Calculated properties

At the r2SCAN on HSE06 geometries level, F on O's site next to La on Zr's site in HfZrO4 [Pc] (polar orthorhombic phase, Hf and Zr in alternate (001) planes, charge -1, spin 1/2, on the O site with 1 Hf and 2 Zr at a mean 2.11 Å, about C1 symmetry, nucleus: Zr with 7 O at 2.07 to 2.22 Å, 3.3 Å from the atom with the most spin) (remark: not checked against measurements; this charge is never the stable one; the sign means little, as η is near 1) shows a ⁹¹Zr quadrupole coupling constant C$_{Q}$ of -11.2 MHz.
At the PBE0-D3(BJ) on r2SCAN+rVV10 geometries level, one Kr atom in amorphous phase of GeS$_{2}$ (in the limiting constriction of one cell, whose centre lies 1.85 Å from the nearest atom of the undistorted network, shortest contact 3.29 Å for Kr···S) (remark: not checked against measurements; a learned potential made the glass) shows a permeation activation energy E$_{P}$ (maximum along the most favorable pathway through the glass, measured from the free gas) of 0.46 eV and a percolation barrier for diffusion through the glass, measured from the deepest site of 0.59 eV.
At the r2SCAN+rVV10 level, single Cl atom on free-standing 1L h-BN with a single B vacancy rimmed by 3 substitutional O atoms (at its landing site) (remark: within the noise) shows a 2nd highest harmonic vibrational frequency of the guest (sheet fixed) of 56 cm-1 and a 3rd largest harmonic wavenumber from the guest-only partial Hessian (sheet fixed) of 45 cm-1.
At the HSE06 on r2SCAN geometries level, GaSb (F-43m) at 6.25% Be occupancy of the Ga site (1.1×10²¹ Be atoms per cm³) (regular array of uncharged dopant atoms, r2SCAN+rVV10-optimized cell of the undoped host, spin-orbit effects omitted) (remark: this method missed its lab check) shows a ΔE$_{BM}$ (pristine host, rigid-band model, equal hole density) of 0.694 eV, a hole optical mass from rigid-band filling of the pure host to the same carrier concentration of 0.349 m_e and an unscreened plasmon energy of the undoped host at matched hole density in the rigid-band approximation (RBA) of 2.08 eV.
At the DD-PBE0 on HSE06 geometries level, B on Ga's site next to a vacancy of Ga in zinc-blende GaAs [F-43m] (charge -1, spin 1, about Cs symmetry, nucleus: As with 1 B at 2.12 Å and 2 Ga at 2.50 Å, with the most spin) (remark: the isotropic part lacks core polarization) shows an isotropic part of the ⁷⁵As hyperfine interaction of 129 MHz and a ⁷⁵As anisotropic HFCC (A∥ − A$_{iso}$)/2 of 56.3 MHz.
At the r2SCAN meta-GGA level, an O atom (bonded to 1 Ga and 3 Zn; 2.87 Å from the defect) at an O vacancy with one H 2.2 Å away (charge -1; as H on metal; the missing O was bonded to 1 In, 1 Ga and 2 Zn; the metals nearest to the vacant site are Ga at 1.7 Å, Zn at 1.8 Å, Zn at 2.3 Å, In at 2.4 Å and Zn at 2.9 Å) in a-InGaZnO$_{4}$ cooled at a rate of 3 × 10¹² K/s (remark: such values missed their lab check; a learned potential made the glass; metals trap two of the electrons, and in HSE06 such forms are almost never as stable as charge +1) shows a C_Q (e²qQ/h) of ¹⁷O of 2.19 MHz and a quadrupole asymmetry parameter η of 0.13.
At the r2SCAN+rVV10//rev-vdW-DF2 level, cleavage of SiH$_{3}$Cl* into SiH$_{3}$* and Cl* on CsCl-structured RuSi(110) with Ru/Si termination and 7.2 preadsorbed Cl per nm² (0.97 nm² surface supercell) (remark: the same calculation in rev-vdW-DF2 missed its lab check on clean surfaces' barriers; the layer rearranges into a higher form than its reference, and a lower one may exist; the saddle has no imaginary mode on a rigid slab; the surface itself rearranges) shows an E$_{a}$ from the adsorbed reactant of 1.12 eV.
According to r2SCAN meta-GGA, MgZnO2 (Pmc21) with H on 3.12% of the O sites (1.3×10²¹ cm⁻³) (ordered alloy, periodic array of neutral dopants, site beside 2 Mg and 2 Zn, at the undoped r2SCAN lattice, site symmetry m, no spin-orbit coupling) (remark: not checked against measurements; another form is close in energy, and other methods may prefer it) has a Fermi energy referenced to the CBM (RBA, dopant-free host, same electron density) of 1.096 eV and a g(E$_{F}$) of the undoped host in the rigid-band model at equal electron concentration of 2.3e+21 per eV per cm³.
According to RPBE//r2SCAN+rVV10, the reaction Ti* + Htfac(g) → Ti(tfac)* + H* (on O) (tfac = trifluoroacetylacetonate) at a top Ti atom (originally bonded to 5 O) on unmodified anatase TiO$_{2}$(101) (surface unit cell of 1.55 nm²) (remark: not checked against measurements) has a reaction energy for uptake of the ligand of 0.30 eV.
At the r2SCAN on HSE06 geometries level, Al on Si's site next to Ti on Hf's site in HfSiO4 [I41/amd] (charge +1, spin 1, about C1 symmetry, nucleus: O with 1 Si at 1.65 Å, 1 Hf at 2.18 Å and 1 Ti at 2.29 Å, 4.03 Å from the atom with the most spin) (remark: in a test radical the isotropic part was over 25% off the all-electron value) shows a Fermi contact hyperfine coupling a$_{iso}$ of ¹⁷O of -38.4 MHz and an axial component of the ¹⁷O hyperfine tensor, (A∥ − A$_{iso}$)/2 of -26.8 MHz.
According to ωB97M(2) with measured sublimation enthalpies, the reaction Ir(EtCp)(cod)(g) + 30 HCOOH(g) → Ir(s) + 45 CO(g) + 51/2 H2(g) + 15 H2O(g) (cod: 1,5-cyclooctadiene) (remark: the same calculation in ωB97M-V missed its lab check) has a heat of reaction at 298 K (ΔH) of 28.65 eV.
At the LAK on r2SCAN geometries level, a Zn atom (neighbours O at 1.90, 1.95, 1.97 and 2.16 Å; nearest metal Ga at 2.71 Å; 4.21 Å from the defect) at an O vacancy holding one H (charge 0; as H on metal; the missing O was bonded to 3 Ga and 1 Zn; nearest metals Ga at 1.7 Å, Ga at 1.9 Å, Ga at 2.5 Å, Zn at 2.7 Å and Ga at 3.6 Å) in amorphous InGaZnO_x (In/Ga/Zn molar ratio 1/4/1) (remark: not checked against measurements; a learned potential made the glass; it may ionize in a larger cell; the isotropic part lacks core polarization; this form is never the stable one in HSE06) shows an isotropic HFCC of ⁶⁷Zn of 6.7 MHz, a ⁶⁷Zn hyperfine principal value (smallest in magnitude) of 2.8 MHz, a principal ⁶⁷Zn hyperfine coupling constant of intermediate magnitude of 4.7 MHz and a ⁶⁷Zn hyperfine principal value (largest in magnitude) of 12.7 MHz.
At the transition-state theory on HSE06-D3(BJ)//r2SCAN+rVV10 level, the reaction PHC(CH3)3* → PH* + H* + CH2C(CH3)2(g) (β-hydride elimination; the group's β H atom goes to a surface Ge atom that is two bonds from its site) at the two atoms of one dimer (Ge-PHC(CH3)3 and Ge-H) on otherwise clean Si(001)-(2×1) with all first-layer atoms being Ge (surface cell area 2.36 nm²) (remark: not checked against measurements) shows a lg(k/s⁻¹) at 400 °C of -4.6, a lg(k/s⁻¹) at 600 °C of -0.5, a lg(k/s⁻¹) at 800 °C of 2.1 and a lg(k/s⁻¹) at 1000 °C of 3.9.
At the HSE06 on r2SCAN geometries level, an O atom (neighbours In at 2.05 Å (which has 6 O), In at 2.12 Å (6 O), In at 2.17 Å (6 O), In at 2.65 Å (5 O); 2.75 Å from the defect) at an O vacancy (charge 0; the missing O was bonded to 2 In and 1 Ga; nearest metals In at 1.6 Å, Ga at 1.7 Å, In at 2.6 Å, In at 3.3 Å and In at 3.6 Å) in a-InGaO (In:Ga = 2:1) (remark: such values missed their lab check; a learned potential made the glass) shows a C_Q (e²qQ/h) of ¹⁷O of -4.18 MHz and a quadrupole asymmetry parameter η of 0.68.
At the binary-encounter-Bethe (BEB) theory on G0W0 levels//ωB97X-D3(BJ) level, gaseous GeH2Me (name: dihydrido(methyl)germanium) (remark: not checked against measurements) shows an electron-impact TICS at 10 eV of 0.284 Å², an electron-impact TICS at 12 eV of 0.649 Å², an electron-impact TICS at 15 eV of 1.74 Å², an electron-impact TICS at 20 eV of 3.75 Å², an electron-impact TICS at 30 eV of 6.31 Å² and an electron-impact TICS at 50 eV of 7.91 Å².
According to r2SCAN meta-GGA, tetragonal (P42/nmc) ZrO2 with Sc on 12.5% of the cation sites and compensating vacancies on 3.12% of the O sites (clamped to the polar phase's (001) plane at +2% biaxial strain, in its own lowest orientation, one quasi-random Zr28Sc4O62 cell) (remark: not checked against measurements; the tetragonal cell is distorted, and is tetragonal only on average) has a mean high-frequency relative permittivity of 4.71.
At the rev-vdW-DF2 level, the band of the antisymmetric Si-C stretch of CH3 bonded to Si (mixed with the rock of CH3 bonded to Si; the higher in wavenumber of 2 such; one mode per cell) at the reacting site after the step SiMe3Cl → SiMe3* + Cl* on clean silicon (100) surface with p(2×2) dimer buckling (1.2 nm² supercell) (remark: the product may have lower forms) shows a band position (harmonic approximation) of 730 cm-1.
At the HSE06-D3(BJ)//r2SCAN+rVV10 level, the reaction NH2* → NH* + H* (decomposition of an adsorbed fragment; the group's H moves to a surface Ge atom that is two bonds from its site, and its N atom bonds to a surface Ge atom that is bonded to its site) at neighbouring atoms of two dimers in one row (Ge-NH2 and Ge-H) on (001)-(2×1) surface of Ge, clean away from the reaction site (surface cell area 2.56 nm²) (remark: not checked against measurements) shows a reaction energy to the product, at the best site found of 0.36 eV.
According to harmonic transition-state theory on r2SCAN+rVV10//rev-vdW-DF2, the reaction OH* → H* + O* on Al/Ru-terminated RuAl(110) (remark: the same calculation in rev-vdW-DF2 missed its lab check on barriers; the slab's lower magnetic state isn't used) has a log10 of the forward rate constant in s⁻¹ at 200 °C of 4.5, a log10 of the forward rate constant in s⁻¹ at 300 °C of 6.0, a log10 of the forward rate constant in s⁻¹ at 400 °C of 7.0 and a log10 of the reverse rate coefficient in s⁻¹ per surface site at 300 °C, for unit coverages of the reacting species of -1.3.
At the LAK on r2SCAN geometries level, a Zn atom (with a share of the trapped electrons; neighbours O at 1.92, 2.00 and 2.16 Å; nearest metal In at 2.63 Å; 1.57 Å from the defect) at an O vacancy with one H 4.1 Å away (charge -1; as H on metal; the missing O was bonded to 2 In and 2 Zn; the metals nearest to the vacant site are Zn at 1.6 Å, In at 1.8 Å, In at 2.5 Å, In at 3.1 Å and Zn at 3.3 Å) in a-InZnO (In:Zn = 1:1) (remark: such values missed their lab check; a learned potential made the glass; metals trap two of the electrons, and in HSE06 such forms are almost never as stable as charge +1; the sign means little, as η is near 1) shows a nuclear quadrupole coupling constant C_Q of ⁶⁷Zn of 21.5 MHz and a quadrupole asymmetry parameter η of 0.80.
According to rev-vdW-DF2, the bond-breaking step MoOCl$_{4}$* → MoCl$_{4}$* + O* on zinc-precovered molybdenum (110), 14.3 Zn nm⁻² (1.12 nm² surface supercell) (remark: this method missed its lab check on clean surfaces' barriers; only an estimate, as no saddle converged) has an E$_{a}$ from the adsorbed reactant of 1.62 eV and a TS energy vs. gas-phase reactant of -0.86 eV.
According to r2SCAN+rVV10, the reaction O-SiMe2(OMe)* + H2O → O-SiMe2(OH)* + MeOH (co-reactant's ligand exchange; following O-H* + SiMe2(OMe)2 → O-SiMe2(OMe)* + MeOH; the grafted Si is bonded to one O of the surface) on low-cristobalite SiO$_{2}$(101) carrying 4.9 single (Q³) SiOH groups per 100 Å² (1.63 nm² surface cell) (remark: this method missed its lab check on barriers; a higher saddle may lie on the way) has a reaction barrier with respect to the adsorbed initial state of 1.26 eV, a ΔE‡ relative to separated reactants of 0.46 eV and an activation barrier for the reverse reaction, starting from the adsorbed products of 1.34 eV.
At the HSE06 + transition-state theory with r2SCAN prefactors level, O interstitial in amorphous In-Ga-Zn-O (In:Ga:Zn = 1:1:4) (mean of the values at the individual sites) (remark: a learned potential made the glass; not checked against measurements; it may sooner change its charge at some sites; a lower hop is often missed) shows a decimal logarithm of the per-second rate at which the extra oxide ion moves on over the lowest barrier, charge -2, at 100 °C of 3.0, a decimal logarithm of the per-second rate at which the extra oxide ion moves on over the lowest barrier, charge -2, at 250 °C of 5.8 and a decimal logarithm of the per-second rate at which the extra oxide ion moves on over the lowest barrier, charge -2, at 400 °C of 7.3.
According to r2SCAN on HSE06 geometries, a Ru interstitial defect in α-Al$_{2}$O$_{3}$ (charge -1, spin 1/2, about C1 symmetry, nucleus: O with 3 Al at 1.86 to 2.01 Å and 1 Ru at 2.01 Å, 2.01 Å from the atom with the most spin) (remark: this charge is never the stable one) has a site spin magnetisation (Voronoi-cell integration) of 0.029 electrons.
According to HSE06 hybrid DFT, a vanadium dopant on an In site in bixbyite In$_{2}$O$_{3}$ [Ia-3, #206] (charge 0, spin 1, on the In site with 6 O at a mean 2.19 Å, about C2 symmetry, nucleus: V with 6 O at 2.02 to 2.15 Å, part of the defect and with the most spin) (remark: transition-metal guests' couplings missed their lab check; the orbital term is left out, and may be large) has a ⁵¹V isotropic HFCC of -130 MHz and an axial anisotropy (A$_{∥}$ − A$_{iso}$)/2 of the ⁵¹V hyperfine tensor of 19.9 MHz.
At the r2SCAN+rVV10 level, the reaction Si-O + CH3OH → Si-OCH3 + H-O of one molecule with one Si-O bond in BPSG with an atomic ratio B:P:Si = 3:2:14 (modeled as Si$_{28}$B$_{6}$P$_{4}$O$_{75}$) (lowest identified by screening such bonds) (remark: this method missed its lab check on reaction energies; the glass is a bond-switching model) shows a Δ$_{r}$E relative to the infinitely separated molecule and glass, negative if exoergic of -0.74 eV.
According to rev-vdW-DF2, gaseous In2(C5H9O2)2(C4H9)4 (C5H9O2 has SMILES [O-]CC1CCCO1, C4H9 has SMILES [CH2-]C(C)C) (from the crystal with space group P-1, 1 formula unit per primitive cell, hypothetical packing copied from the Al analogue) has a total dipole moment of 0.00 D, a lowest harmonic wavenumber of 21 cm-1, a mean r(In–O) of 2.376 Å and a mean r(In–C) of 2.184 Å.
According to RPBE//r2SCAN+rVV10, the etch step *Al + *NH2 + HBr(g) → *Al-Br + NH3(g) (HBr turning NH2 into NH3; once the site has reacted with 2 HBr) on clean AlN(10-10) (0.93 nm² supercell) (remark: not checked against measurements; other bonds change too) has a reaction energy from separated reactants to separated products at the most favorable site found of 0.66 eV.
According to r2SCAN+rVV10, ZrCp(NMe2)3 adsorbed on fluorinated β-Ga2O3(010), with 2.9 terminal F and 8.7 bridging F per nm² (coverage 0.73 per nm², intact) (remark: the surface is metastable, as it has a lower form; a bond of the surface opens) has a shortest Zr(adsorbate)-F(surface) bond length of 2.17 Å, a shortest N(adsorbate)-Ga(surface) bond length of 2.01 Å, a largest change in Zr–N bond distance upon adsorption of 0.276 Å, a largest change in Zr–C bond distance upon adsorption of -0.081 Å and a largest change in C–N bond distance upon adsorption of 0.054 Å.
At the PBEsol + non-self-consistent spin-orbit coupling on rescaled r2SCAN geometries level, a free-standing 1.48 nm thick (01-12) film of Pt2Al3 [P-3m1] (21 atomic layers) shows a g(E$_{F}$), electronic density of states per atom at the Fermi level of 0.315 states/(eV atom).
At the r2SCAN on HSE06 geometries level, a Mg dopant on a B site neighboring a H interstitial defect in cubic BN (charge -1, spin 1/2, about C3v symmetry, nucleus: B with 4 N at 1.51 to 1.61 Å and 1 H at 1.61 Å, 1.61 Å from the atom with the most spin, mean of 3 alike) (remark: this charge is never the stable one) shows an e²qQ/h for ¹¹B of -0.67 MHz and a site spin magnetisation (Voronoi-cell integration) of 0.001 electrons.
According to RPBE//rev-vdW-DF2, the reaction Al(CH3)2Cl* → Al(CH3)2* + Cl* on Al/Ir-terminated IrAl(110) precovered with 15.6 Ir per nm² (1.02 nm² cell) (remark: a bond is so stretched that an adsorbate may be little more than its pieces; an adsorbed state may be short-lived; it may split as it lands; the barrier may be far too high, as the path may not begin at the reactant's lowest pose) has an E$_{a}$ from the adsorbed reactant of 0.27 eV.